Relaxed structures from a DFT study of W on Si's site at the 90° Shockley partial in Si (Fd-3m)

They can include metastable forms and reference structures, such as a clean host or a free molecule. Learned potentials proposed many of the starting structures, and made any amorphous part.

The defect in the dipole's cell (Si575W), relaxed in r2SCAN:
576
Lattice="18.8602 -18.9094 0.0129 21.0645 18.9094 -0.0214 0 0 15.3992" pbc="T T T"
Si 19.628 -16.15 0.012
Si 21.818 -15.347 0.016
Si 15.05 -13.016 0.009
Si 21.733 -12.989 0.013
Si 17.275 -12.213 0.013
Si 23.918 -12.159 0.013
Si 10.543 -9.868 0.016
Si 17.258 -9.845 0.012
Si 23.901 -9.816 0.011
Si 19.486 -9.055 0.012
Si 19.528 -6.694 0.014
Si 26.138 -6.693 0.005
Si 8.26 -5.881 0.009
Si 15.074 -5.9 0.007
Si 21.758 -5.899 0.012
Si 28.351 -5.936 0.027
Si 28.408 -3.593 0.049
Si 15.177 -3.533 0.008
Si 21.875 -3.541 0.013
Si 3.676 -2.754 0.015
Si 17.454 -2.76 0.01
Si 30.595 -2.814 0.047
Si 24.112 -2.742 0.007
Si 17.752 -0.411 0.019
Si 24.409 -0.395 -0.002
Si 1.069 0.397 0.019
Si 19.993 0.395 0.006
Si 20.261 2.746 0.013
Si 26.97 2.72 0.015
Si 33.968 2.665 -0.001
Si 7.334 2.792 0.002
Si 13.742 2.89 0.019
Si 22.508 3.545 0.018
Si 36.185 3.523 -0.007
Si 15.953 3.597 0.01
Si 29.34 5.839 0.03
Si 16.016 5.931 0.009
Si 22.615 5.904 0.01
Si 31.592 6.636 0.002
Si 18.226 6.704 0.005
Si 24.857 6.685 0.017
Si 18.249 9.05 0.001
Si 24.89 9.051 0.006
Si 13.852 9.81 0.02
Si 20.455 9.847 -0.002
Si 27.125 9.835 0.014
Si 13.834 12.14 0.045
Si 20.422 12.203 -0.01
Si 27.102 12.21 -0.001
Si 22.629 12.997 -0.008
Si 22.533 15.355 -0.015
Si 3.337 -0.396 0.076
Si 7.625 0.429 0.072
Si 29.272 3.44 0.055
Si 13.352 0.608 0.267
Si 31.17 -0.58 0.7
Si 11.136 0.614 1.258
Si 33.357 -0.617 1.704
Si 11.724 -3.425 1.808
Si 10.575 2.865 1.761
Si 16.301 -16.154 1.927
Si 18.505 -15.351 1.936
Si 18.411 -12.994 1.934
Si 25.02 -12.957 1.923
Si 13.887 -12.261 1.935
Si 20.621 -12.2 1.935
Si 13.891 -9.867 1.929
Si 20.596 -9.844 1.934
Si 27.188 -9.816 1.907
Si 16.132 -9.066 1.939
Si 29.407 -9.097 1.925
Si 9.429 -9.039 1.943
Si 22.805 -9.042 1.936
Si 29.408 -6.777 1.934
Si 16.172 -6.689 1.943
Si 22.84 -6.691 1.937
Si 9.436 -6.634 1.93
Si 18.421 -5.909 1.94
Si 25.056 -5.906 1.93
Si 11.69 -5.824 1.87
Si 25.151 -3.554 1.937
Si 4.833 -3.53 1.944
Si 18.532 -3.546 1.946
Si 33.768 -2.906 1.915
Si 20.786 -2.752 1.938
Si 14.065 -2.704 1.912
Si 21.038 -0.398 1.942
Si 27.589 -0.415 1.942
Si 23.296 0.401 1.916
Si 37.653 0.392 1.864
Si 16.969 2.746 1.939
Si 23.603 2.75 1.944
Si 4.067 2.763 1.931
Si 32.71 3.375 1.921
Si 19.194 3.541 1.941
Si 6.219 3.61 1.904
Si 12.71 3.726 1.923
Si 32.71 5.793 1.919
Si 19.298 5.896 1.931
Si 25.974 5.886 1.942
Si 12.733 6.033 1.93
Si 14.95 6.727 1.934
Si 21.52 6.697 1.934
Si 8.339 6.77 1.862
Si 28.262 9.039 1.94
Si 14.957 9.053 1.938
Si 21.556 9.056 1.926
Si 17.155 9.84 1.924
Si 23.779 9.851 1.928
Si 17.121 12.183 1.915
Si 23.755 12.215 1.92
Si 19.309 12.989 1.913
Si 25.978 13.014 1.924
Si 19.208 15.341 1.899
Si 21.392 16.146 1.904
Si 21.042 18.501 1.897
Si 31.59 -5.984 1.983
Si 31.577 -3.644 2.017
Si 27.365 -2.776 1.964
Si 7.057 -2.703 1.955
Si 14.535 -0.376 2.014
Si 4.469 0.416 1.996
Si 16.757 0.393 1.968
Si 30.359 2.642 2.022
Si 25.885 3.515 1.955
Si 28.236 6.642 1.967
Si 6.783 -0.338 2.106
Si 29.793 0.33 2.337
Si 11.237 -0.342 3.468
Si 34.292 0.344 3.675
Si 9.462 3.683 3.695
Si 26.089 -9.069 3.84
Si 12.777 -9.032 3.846
Si 12.797 -6.632 3.826
Si 10.663 -2.649 3.756
Si 36.583 -0.416 3.778
Si 1.072 0.403 3.826
Si 26.518 0.371 3.843
Si 33.98 2.705 3.817
Si 13.684 2.779 3.831
Si 36.202 3.532 3.828
Si 9.446 6.008 3.764
Si 18.241 9.03 3.844
Si 20.446 9.837 3.849
Si 20.416 12.193 3.838
Si 27.145 12.262 3.846
Si 22.62 12.99 3.841
Si 22.519 15.347 3.83
Si 18.113 16.144 3.826
Si 19.632 -16.146 3.861
Si 21.82 -15.343 3.867
Si 15.06 -13.012 3.854
Si 21.726 -12.993 3.861
Si 17.283 -12.214 3.859
Si 23.92 -12.194 3.858
Si 10.547 -9.87 3.862
Si 23.889 -9.851 3.857
Si 17.263 -9.849 3.859
Si 19.488 -9.061 3.86
Si 19.527 -6.701 3.861
Si 26.097 -6.741 3.853
Si 28.311 -6.037 3.853
Si 15.061 -5.872 3.866
Si 21.752 -5.904 3.862
Si 8.323 -5.799 3.864
Si 28.337 -3.729 3.864
Si 34.828 -3.626 3.864
Si 15.137 -3.495 3.874
Si 21.86 -3.549 3.863
Si 8.311 -3.384 3.854
Si 3.653 -2.76 3.856
Si 24.086 -2.756 3.86
Si 17.434 -2.747 3.874
Si 3.313 -0.402 3.859
Si 17.726 -0.397 3.936
Si 24.3 -0.401 3.861
Si 13.437 0.422 3.908
Si 19.993 0.395 3.899
Si 20.266 2.747 3.869
Si 26.978 2.704 3.897
Si 7.287 2.894 3.856
Si 15.904 3.539 3.859
Si 22.512 3.546 3.867
Si 29.35 5.827 3.914
Si 15.996 5.888 3.854
Si 22.622 5.909 3.859
Si 31.603 6.635 3.852
Si 18.209 6.679 3.854
Si 24.866 6.698 3.861
Si 11.64 6.768 3.851
Si 11.639 9.088 3.856
Si 24.905 9.071 3.853
Si 13.855 9.817 3.858
Si 27.146 9.871 3.855
Si 13.842 12.145 3.871
Si 16.027 12.944 3.851
Si 30.472 -2.865 3.976
Si 29.314 3.427 3.973
Si 7.694 0.604 4.123
Si 29.9 -0.626 4.528
Si 9.9 0.606 5.124
Si 27.711 -0.609 5.584
Si 10.438 2.85 5.628
Si 11.716 -3.434 5.742
Si 33.446 -0.433 5.689
Si 37.701 0.398 5.701
Si 8.351 6.746 5.715
Si 19.227 15.341 5.748
Si 21.1 18.511 5.74
Si 16.292 -16.154 5.78
Si 18.499 -15.356 5.789
Si 18.408 -12.998 5.789
Si 25.016 -12.945 5.797
Si 13.939 -12.206 5.781
Si 20.617 -12.208 5.789
Si 20.588 -9.852 5.788
Si 13.917 -9.83 5.77
Si 27.193 -9.83 5.761
Si 22.796 -9.059 5.783
Si 29.4 -9.069 5.79
Si 9.429 -9.043 5.788
Si 16.153 -9.048 5.783
Si 16.188 -6.681 5.782
Si 22.823 -6.712 5.788
Si 29.402 -6.747 5.796
Si 9.436 -6.642 5.785
Si 31.61 -6.016 5.811
Si 18.434 -5.906 5.787
Si 25.034 -5.942 5.781
Si 11.686 -5.831 5.765
Si 31.593 -3.694 5.835
Si 25.1 -3.606 5.789
Si 4.813 -3.542 5.776
Si 18.546 -3.547 5.789
Si 27.31 -2.896 5.775
Si 20.797 -2.751 5.793
Si 33.716 -2.8 5.759
Si 7.025 -2.704 5.769
Si 14.028 -2.698 5.824
Si 21.077 -0.401 5.814
Si 4.295 0.407 5.818
Si 23.315 0.405 5.809
Si 16.955 2.742 5.792
Si 4.066 2.773 5.782
Si 23.598 2.756 5.796
Si 19.187 3.534 5.79
Si 25.87 3.533 5.799
Si 32.857 3.51 5.779
Si 6.225 3.629 5.8
Si 12.653 3.579 5.756
Si 12.699 5.925 5.763
Si 19.294 5.893 5.782
Si 25.968 5.9 5.79
Si 32.782 5.883 5.771
Si 14.916 6.678 5.772
Si 21.518 6.69 5.783
Si 28.223 6.675 5.804
Si 14.944 9.014 5.769
Si 21.553 9.051 5.775
Si 28.255 9.06 5.784
Si 17.149 9.804 5.768
Si 23.775 9.843 5.776
Si 17.132 12.144 5.757
Si 23.747 12.207 5.767
Si 19.311 12.984 5.76
Si 25.967 13.005 5.766
Si 21.409 16.149 5.757
Si 6.511 -0.371 5.881
Si 16.603 0.4 5.864
Si 30.634 2.685 5.873
Si 14.276 -0.337 5.956
Si 31.267 0.378 6.097
Si 9.807 -0.373 7.311
Si 34.837 -3.646 7.647
Si 10.41 -2.68 7.597
Si 26.798 0.341 7.607
Si 34.516 0.365 7.6
Si 9.458 3.674 7.589
Si 9.436 5.997 7.642
Si 19.626 -16.15 7.719
Si 21.816 -15.349 7.72
Si 15.067 -12.998 7.713
Si 21.73 -12.991 7.715
Si 17.289 -12.203 7.717
Si 23.917 -12.162 7.714
Si 10.55 -9.859 7.715
Si 17.264 -9.837 7.714
Si 23.898 -9.819 7.711
Si 12.788 -9.05 7.698
Si 19.491 -9.051 7.715
Si 26.106 -9.039 7.688
Si 12.82 -6.665 7.677
Si 19.53 -6.69 7.718
Si 26.133 -6.699 7.704
Si 8.259 -5.879 7.708
Si 15.079 -5.895 7.71
Si 21.759 -5.898 7.717
Si 28.347 -5.94 7.72
Si 28.399 -3.597 7.725
Si 8.185 -3.506 7.697
Si 15.181 -3.529 7.711
Si 21.873 -3.539 7.723
Si 3.675 -2.752 7.718
Si 17.459 -2.757 7.717
Si 24.11 -2.747 7.718
Si 17.765 -0.409 7.734
Si 24.477 -0.405 7.678
Si 36.722 -0.415 7.654
Si 1.059 0.396 7.737
Si 20.014 0.393 7.732
Si 20.264 2.745 7.718
Si 27.025 2.704 7.685
Si 34.011 2.702 7.707
Si 7.331 2.792 7.701
Si 13.74 2.89 7.719
Si 29.33 3.449 7.728
Si 22.51 3.542 7.721
Si 36.219 3.545 7.701
Si 15.95 3.599 7.71
Si 29.359 5.845 7.711
Si 16.014 5.933 7.704
Si 22.615 5.902 7.712
Si 31.609 6.649 7.695
Si 11.64 6.738 7.683
Si 18.224 6.704 7.705
Si 24.857 6.684 7.714
Si 18.249 9.049 7.7
Si 11.641 9.062 7.689
Si 24.889 9.052 7.705
Si 13.862 9.782 7.694
Si 20.454 9.849 7.698
Si 27.121 9.846 7.705
Si 13.857 12.101 7.696
Si 20.422 12.205 7.691
Si 27.099 12.218 7.695
Si 16.035 12.926 7.669
Si 22.628 13 7.693
Si 22.533 15.358 7.689
Si 18.122 16.131 7.668
Si 30.616 -2.886 7.793
Si 3.331 -0.395 7.785
Si 7.619 0.428 7.77
Si 13.349 0.608 7.968
Si 31.182 -0.639 8.228
Si 11.132 0.613 8.956
Si 33.33 -0.631 9.348
Si 11.724 -3.423 9.507
Si 10.573 2.864 9.46
Si 16.301 -16.157 9.646
Si 18.505 -15.351 9.646
Si 18.412 -12.993 9.641
Si 25.019 -12.958 9.625
Si 13.894 -12.255 9.636
Si 20.622 -12.199 9.639
Si 13.895 -9.861 9.63
Si 20.599 -9.841 9.637
Si 27.185 -9.82 9.609
Si 16.136 -9.062 9.641
Si 29.4 -9.095 9.629
Si 9.431 -9.035 9.64
Si 22.809 -9.038 9.639
Si 29.404 -6.773 9.635
Si 16.177 -6.685 9.646
Si 22.849 -6.686 9.64
Si 9.437 -6.631 9.629
Si 18.427 -5.905 9.645
Si 25.067 -5.899 9.633
Si 11.691 -5.822 9.57
Si 31.662 -3.822 9.637
Si 4.831 -3.53 9.646
Si 25.171 -3.547 9.644
Si 33.786 -2.918 9.586
Si 14.064 -2.702 9.613
Si 20.8 -2.747 9.65
Si 23.406 0.389 9.637
Si 37.655 0.388 9.633
Si 23.627 2.744 9.635
Si 4.066 2.763 9.634
Si 16.967 2.752 9.64
Si 32.734 3.389 9.625
Si 19.193 3.543 9.641
Si 25.91 3.496 9.63
Si 6.219 3.609 9.606
Si 12.708 3.726 9.623
Si 32.719 5.805 9.618
Si 19.296 5.898 9.632
Si 25.984 5.876 9.629
Si 12.731 6.033 9.63
Si 14.95 6.726 9.631
Si 21.519 6.698 9.633
Si 28.234 6.665 9.634
Si 8.337 6.767 9.564
Si 14.958 9.05 9.632
Si 21.554 9.058 9.626
Si 28.259 9.055 9.625
Si 17.154 9.839 9.623
Si 23.777 9.851 9.627
Si 17.12 12.181 9.616
Si 23.753 12.215 9.621
Si 19.309 12.987 9.616
Si 25.977 13.014 9.624
Si 19.208 15.338 9.606
Si 21.391 16.145 9.613
Si 21.045 18.501 9.636
Si 31.629 -6.115 9.652
Si 18.541 -3.541 9.653
Si 27.394 -2.776 9.657
Si 7.056 -2.704 9.656
Si 14.534 -0.374 9.714
Si 21.107 -0.399 9.655
Si 27.659 -0.426 9.66
Si 4.468 0.416 9.701
Si 16.753 0.398 9.67
Si 30.392 2.673 9.704
Si 6.783 -0.338 9.807
Si 29.877 0.354 9.834
Si 11.234 -0.342 11.166
Si 9.463 3.681 11.396
Si 12.776 -9.03 11.546
Si 26.105 -9.045 11.543
Si 12.797 -6.63 11.526
Si 10.662 -2.649 11.455
Si 36.485 -0.436 11.507
Si 34.111 0.261 11.46
Si 1.084 0.404 11.546
Si 33.936 2.65 11.534
Si 13.683 2.78 11.53
Si 36.168 3.504 11.537
Si 9.446 6.005 11.464
Si 31.602 6.641 11.548
Si 24.871 6.692 11.55
Si 18.237 9.033 11.546
Si 24.907 9.067 11.546
Si 20.444 9.837 11.55
Si 20.412 12.193 11.542
Si 27.145 12.258 11.545
Si 16.022 12.943 11.549
Si 22.618 12.987 11.543
Si 22.515 15.343 11.536
Si 18.102 16.14 11.53
Si 19.637 -16.145 11.568
Si 21.824 -15.338 11.57
Si 15.042 -13.033 11.559
Si 21.733 -12.985 11.564
Si 17.271 -12.225 11.563
Si 23.927 -12.183 11.56
Si 10.548 -9.865 11.562
Si 17.26 -9.856 11.561
Si 23.903 -9.834 11.559
Si 19.489 -9.061 11.562
Si 19.536 -6.698 11.564
Si 26.129 -6.707 11.557
Si 28.344 -5.973 11.562
Si 15.06 -5.871 11.567
Si 21.765 -5.895 11.565
Si 8.323 -5.8 11.563
Si 28.407 -3.639 11.574
Si 34.816 -3.626 11.563
Si 15.137 -3.494 11.574
Si 21.889 -3.538 11.569
Si 8.311 -3.386 11.554
Si 30.65 -3.022 11.565
Si 3.651 -2.764 11.561
Si 17.433 -2.744 11.573
Si 24.126 -2.738 11.573
Si 3.32 -0.405 11.569
Si 17.734 -0.395 11.629
Si 24.449 -0.393 11.603
Si 13.432 0.423 11.605
Si 20.008 0.395 11.586
Si 20.274 2.747 11.562
Si 26.987 2.717 11.592
Si 7.289 2.893 11.557
Si 15.901 3.547 11.561
Si 22.523 3.543 11.556
Si 29.269 3.507 11.602
Si 15.993 5.898 11.558
Si 22.626 5.907 11.553
Si 29.337 5.882 11.581
Si 18.207 6.683 11.554
Si 11.639 6.767 11.551
Si 11.638 9.086 11.556
Si 13.862 9.793 11.567
Si 27.147 9.867 11.553
Si 13.852 12.11 11.585
Si 26.737 0.358 11.66
Si 30.63 -0.718 11.796
Si 7.698 0.603 11.823
Si 9.903 0.606 12.825
Si 10.441 2.85 13.329
Si 11.714 -3.434 13.441
Si 32.985 -0.516 13.422
Si 37.662 0.383 13.395
Si 8.352 6.746 13.414
Si 21.078 18.506 13.439
Si 16.279 -16.166 13.48
Si 18.49 -15.359 13.488
Si 18.406 -12.999 13.489
Si 25.018 -12.944 13.497
Si 13.908 -12.237 13.481
Si 20.618 -12.201 13.489
Si 13.901 -9.85 13.47
Si 20.598 -9.842 13.488
Si 27.193 -9.831 13.461
Si 16.141 -9.061 13.482
Si 29.396 -9.069 13.489
Si 9.428 -9.045 13.488
Si 22.81 -9.038 13.483
Si 16.182 -6.69 13.48
Si 22.854 -6.684 13.488
Si 29.399 -6.748 13.5
Si 9.435 -6.644 13.485
Si 31.611 -6.049 13.525
Si 18.43 -5.911 13.484
Si 25.074 -5.89 13.483
Si 11.684 -5.832 13.464
Si 18.545 -3.551 13.485
Si 4.816 -3.548 13.477
Si 25.193 -3.538 13.489
Si 20.798 -2.751 13.487
Si 27.425 -2.766 13.506
Si 33.712 -2.799 13.466
Si 7.026 -2.707 13.47
Si 14.024 -2.697 13.521
Si 28.017 -0.463 13.546
Si 21.084 -0.401 13.498
Si 4.31 0.409 13.518
Si 23.327 0.405 13.49
Si 16.956 2.744 13.488
Si 30.481 2.714 13.499
Si 4.071 2.773 13.481
Si 23.599 2.757 13.491
Si 32.794 3.445 13.482
Si 19.19 3.536 13.483
Si 25.866 3.54 13.497
Si 6.229 3.63 13.5
Si 12.655 3.579 13.456
Si 32.74 5.843 13.475
Si 12.7 5.924 13.462
Si 19.295 5.895 13.479
Si 25.964 5.904 13.487
Si 14.915 6.685 13.484
Si 21.521 6.689 13.478
Si 28.22 6.673 13.507
Si 14.939 9.022 13.493
Si 21.554 9.049 13.473
Si 28.255 9.057 13.486
Si 17.145 9.808 13.472
Si 23.778 9.838 13.473
Si 17.122 12.149 13.463
Si 23.749 12.202 13.465
Si 19.304 12.983 13.464
Si 25.97 12.998 13.468
Si 19.211 15.339 13.454
Si 21.397 16.146 13.46
Si 31.619 -3.739 13.552
Si 6.52 -0.373 13.582
Si 16.597 0.402 13.552
Si 14.272 -0.337 13.65
W 30.499 0.298 13.884
Si 9.811 -0.373 15.012
Si 34.356 0.314 15.219
Si 10.411 -2.681 15.297
Si 36.62 -0.423 15.31
Si 26.693 0.369 15.348
Si 9.46 3.675 15.288
Si 9.438 5.998 15.342
Si 12.78 -9.058 15.397
Si 26.108 -9.034 15.386
Si 12.817 -6.67 15.375
Si 34.81 -3.643 15.366
Si 8.186 -3.507 15.397
Si 11.643 6.738 15.381
Si 11.642 9.061 15.387
Si 16.022 12.933 15.377
Si 18.098 16.134 15.371
